DFT-r2SCAN run on TiGeO3 [R-3] finished: total magnetic moment per atom = 0.00 μB per atom